Simulation summary

Calculations on an O atom (bonded to 1 In and 2 Ga; 2.73 Å from the defect) at an O vacancy holding two H (charge +2; as one H on metal and a hydroxyl; the missing O was bonded to 2 In and 2 Ga; nearest metals Ga at 1.7 Å, In at 2.3 Å, In at 2.4 Å, Ga at 2.6 Å and In at 3.5 Å) in amorphous In-Ga-Zn oxide (In:Ga:Zn = 3:2:1) with HSE06 on r2SCAN geometries (remark: such values missed their lab check; a learned potential made the glass) yield a quadrupole coupling C_Q of ¹⁷O of 4.50 MHz.
With r²SCAN, we obtain for an O atom (bonded to 4 Zn; 3.29 Å from the defect) at an O vacancy (charge +2; the missing O was bonded to 1 In and 2 Zn; nearest metals In at 2.1 Å, Zn at 2.3 Å, Zn at 2.4 Å, Zn at 3.1 Å and Zn at 3.1 Å) in amorphous In-Zn-O with In:Zn = 1:5 (remark: such values missed their lab check; a learned potential made the glass) a quadrupole coupling C_Q of ¹⁷O of 4.11 MHz and a field-gradient asymmetry η of 0.59.
Calculations on an O atom (bonded to 3 In and 1 Ga at 1.95 to 2.20 Å) in amorphous phase of In-Ga-Zn-O with 4:1:1 cation stoichiometry (defect-free, quenched sample 5) with HSE06 on r2SCAN geometries (remark: such values missed their lab check; a learned potential made the glass) yield a quadrupole coupling C_Q of ¹⁷O of 2.95 MHz.
With r²SCAN, we obtain for an O atom (bonded to 2 Ga and 1 Zn; 2.25 Å from the defect) at interstitial H (charge +1; as a hydroxyl; nearest metals Ga at 2.4 Å, Zn at 2.6 Å, In at 3.0 Å, Ga at 3.1 Å and Zn at 3.3 Å) in amorphous phase of In-Ga-Zn-O with 1:3:2 cation stoichiometry (remark: such values missed their lab check; a learned potential made the glass) a quadrupole coupling C_Q of ¹⁷O of 5.66 MHz and a field-gradient asymmetry η of 0.39.
Calculations on an O atom (bonded to 2 Ga and 1 Zn at 1.80 to 1.99 Å) in amorphous Ga-Zn-O with Ga:Zn = 2:1 (defect-free, quenched sample 5) with HSE06 on r2SCAN geometries (remark: such values missed their lab check; a learned potential made the glass) yield a quadrupole coupling C_Q of ¹⁷O of 5.48 MHz.
Calculations on an O atom (bonded to 1 In and 3 Zn at 1.92 to 2.16 Å) in amorphous In-Zn-O with In:Zn = 1:1 (defect-free, quenched sample 6) with HSE06 on r2SCAN geometries (remark: such values missed their lab check; a learned potential made the glass) yield a quadrupole coupling C_Q of ¹⁷O of -1.99 MHz.
Calculations on an O atom (bonded to 3 In and 1 Zn; 2.73 Å from the defect) at an O vacancy holding one H (charge +1; as H on metal; the missing O was bonded to 2 In and 1 Zn; nearest metals In at 2.0 Å, Zn at 2.1 Å, In at 2.1 Å, Zn at 2.9 Å and Ga at 3.6 Å) in amorphous phase of In-Ga-Zn-O with 2:1:2 cation stoichiometry with LAK on r2SCAN geometries (remark: such values missed their lab check; a learned potential made the glass) yield a quadrupole coupling C_Q of ¹⁷O of -1.65 MHz.
Calculations on an O atom (neighbours Ga at 1.91 Å (which has 5 O), In at 2.07 Å (5 O), In at 2.17 Å (5 O); 2.17 Å from the defect) at an O vacancy (charge 0; the missing O was bonded to 3 In and 1 Ga; nearest metals In at 1.8 Å, In at 2.0 Å, Ga at 2.1 Å, In at 2.7 Å and Ga at 3.7 Å) in amorphous In-Ga oxide (In:Ga = 3:1) with LAK on r2SCAN geometries (remark: such values missed their lab check; a learned potential made the glass; it may ionize in a larger cell) yield a quadrupole coupling C_Q of ¹⁷O of 5.93 MHz and a field-gradient asymmetry η of 0.28.
Calculations on an O atom (bonded to 1 In and 2 Ga; 3.20 Å from the defect) at interstitial H (charge +1; as a hydroxyl; nearest metals Ga at 2.4 Å, Ga at 2.7 Å, In at 2.8 Å, In at 2.8 Å and In at 2.8 Å) in amorphous In-Ga-O with In:Ga = 1:1 with HSE06 on r2SCAN geometries (remark: such values missed their lab check; a learned potential made the glass) yield a quadrupole coupling C_Q of ¹⁷O of 5.67 MHz.
Calculations on an O atom (bonded to 2 Ga and 1 Zn; 2.55 Å from the defect) at interstitial H (charge +1; as a hydroxyl; nearest metals Zn at 2.3 Å, Zn at 2.4 Å, Zn at 2.4 Å, Zn at 2.6 Å and Ga at 3.6 Å) in amorphous Ga-Zn oxide (Ga:Zn = 1:1) with LAK on r2SCAN geometries (remark: such values missed their lab check; a learned potential made the glass) yield a quadrupole coupling C_Q of ¹⁷O of 4.89 MHz.
Calculations on an O atom (bonded to 2 In and 2 Zn; to 2 In and 1 Zn without the defect; 3.08 Å from the defect) at an O vacancy (charge 0; the missing O was bonded to 1 In, 1 Ga and 2 Zn; nearest metals Ga at 1.6 Å, In at 1.6 Å, Zn at 2.7 Å, Zn at 2.9 Å and Ga at 3.1 Å) in amorphous phase of In-Ga-Zn-O with 1:1:2 cation stoichiometry with HSE06 on r2SCAN geometries (remark: such values missed their lab check; a learned potential made the glass) yield a quadrupole coupling C_Q of ¹⁷O of -3.10 MHz.
Calculations on an O atom (bonded to 2 In and 2 Ga; 3.37 Å from the defect) at an O vacancy with one H 2.2 Å away (charge -1; as H on metal; the missing O was bonded to 2 In and 2 Ga; the metals nearest to the vacant site are In at 1.5 Å, Zn at 1.7 Å, In at 2.3 Å, Ga at 2.8 Å and Ga at 3.7 Å) in amorphous phase of In-Ga-Zn-O with 4:2:3 cation stoichiometry with LAK on r2SCAN geometries (remark: such values missed their lab check; a learned potential made the glass; metals trap two of the electrons, and in HSE06 such forms are almost never as stable as charge +1) yield a quadrupole coupling C_Q of ¹⁷O of 2.55 MHz.